{"formula": "hexagonal Co3Si", "sg": "#194", "case": "under uniaxial strain of -1.5% in the [1-100] direction", "experiment": "unstrained Co3Si (phase not stated): band gap = 0 eV (metallic, no gap)", "xc": "r2SCAN+rVV10", "calculated band gap [eV]": 0.00}
{"formula": "Y4Al3N7", "sg": "R3m", "xc": "PET-OMAD-S (machine-learned potential)", "volume [Å³/atom]": 11.7}
{"formula": "trigonal Cu2Au3", "sg": "#164", "xc": "MACE-MPA-0 (machine-learned potential)", "elastic constant C11 [GPa]": 132.3, "elastic constant C12 [GPa]": 116.0, "elastic constant C13 [GPa]": 73.88, "elastic constant C33 [GPa]": 190.8, "elastic constant C44 [GPa]": 12.68}
{"formula": "CSe2", "sg": "P42/mnm", "case": "at 0.5 GPa, started as P42/mnm", "xc": "r2SCAN", "calculated band gap [eV]": 2.42}